Computed values

MgAl2Se4 (Fd-3m) by MACE-MPA-0 (machine-learned potential) -> volume 22.5 Å³ per atom
rhombohedral Cd$_{3}$Pb$_{2}$STe$_{4}$ (R3m, rhombohedral) by rMS-RPBEl -> formation energy -0.36 eV per atom
K2CaIBr3 (Cm), +3% uniaxial strain along [010], other dimensions held by r2SCAN (remark: without LO-TO splitting) -> highest zone-center phonon 198 cm⁻¹
rhombohedral Sr$_{2}$KO$_{6}$I (R$\bar{3}$, rhombohedral), +1.5% (11$\bar{2}$0) biaxial strain by r2SCAN (remark: doubtful: the cells may differ in a second way, such as a distortion that only some of them made, so their differences needn't come from the stated change) -> volume 15.6 Å³ per atom
hexagonal Mg$_{3}$BN$_{3}$ (magnesium boron nitride) (P6$_{3}$/mmc, hexagonal), +1.5% (0001) biaxial strain by rVV10 (remark: without LO-TO splitting) -> highest zone-center phonon 1777 cm⁻¹
monoclinic V$_{3}$NbTa (Cm, monoclinic), pressure: 6 GPa by HSE06 -> calculated band gap 0.00 eV
Zn4SSe3 (P3m1), at 6 GPa by Stillinger-Weber (force field) -> volume 20.6 Å³ per atom
rhombohedral TlKI$_{2}$ (R3m, rhombohedral) by DD-RSH-CAM -> calculated smallest direct gap 4.539 eV
orthorhombic InSc$_{2}$YN$_{4}$ (Cmmm, orthorhombic), -0.5% (001) biaxial strain by PBEsol -> calculated band gap 0.68 eV
PNO (I212121), +1.6% uniaxial strain along [100] by PET-OMat-S (machine-learned potential) -> volume 13.2 Å³ per atom
rhombohedral B$_{2}$PSb (R3m, rhombohedral) by PBEsol (remark: without LO-TO splitting) -> highest zone-center phonon 767 cm⁻¹
LiSb3O4I2 (Amm2) by PBEsol (remark: doubtful: two programs disagree under PBEsol) -> hole mass (harmonic mean over directions) 0.641 m_e
Li2ZnPbO4 (I-42m) by SevenNet-0 (machine-learned potential) -> formation energy -1.46 eV per atom
hexagonal ZnMg$_{2}$O$_{3}$ (P$\bar{6}$m2, hexagonal), +2% (0001) biaxial strain by G0W0+BSE -> refractive index at 589 nm with excitons 1.851
tetragonal Ga$_{3}$AlCa (I$\bar{4}$m2, tetragonal) by WC -> density of states within about 0.2 eV of the Fermi level 0.259 states/eV per atom
tetragonal PdPtAl$_{2}$ (P4/mmm, tetragonal) by MS1 -> density of states within about 0.2 eV of the Fermi level 0.325 states/eV per atom, mean Fermi velocity 9.465 10⁵ m/s
tetragonal SrAl$_{2}$S$_{4}$ (strontium thioaluminate) (I422, tetragonal), with the lattice vectors of BaAl$_{2}$S$_{4}$ by r2SCAN (remark: without LO-TO splitting) -> highest zone-center phonon 509 cm⁻¹
Nb4AuSiC2 (P-6m2) by r2SCAN -> density 8.884 g/cm³, mean distance to the nearest neighbour 2.337 Å, lattice constant a 3.220 Å, lattice constant c 12.92 Å, mean distance from the Si site to its 12 nearest neighbours 2.936 Å
cubic Al$_{4}$TaSc (F$\bar{4}$3m, cubic) by LAK -> formation energy -0.43 eV per atom
GaCl2Br (C2/m), at 6 GPa by HSE06+D3 -> lowest optical phonon at the zone centre (negative if imaginary) -36.92 cm⁻¹
TaSeS (P2/m) by r²SCAN+rVV10 -> lowest optical phonon at the zone centre (negative if imaginary) 18.50 cm⁻¹
trigonal CuLi$_{3}$Ni$_{8}$ (P$\bar{3}$m1, trigonal) by mBEEF -> magnetic moment 0.41 μB per atom
monoclinic GaIn$_{3}$As$_{3}$Sb (Pm, monoclinic), with the lattice vectors of In$_{3}$GaP$_{3}$Sb by r2SCAN (remark: without LO-TO splitting) -> highest zone-center phonon 251 cm⁻¹
rhombohedral Zn$_{4}$CdSSe$_{4}$ (R3m, rhombohedral) by PBEsol -> volume 22.8 Å³ per atom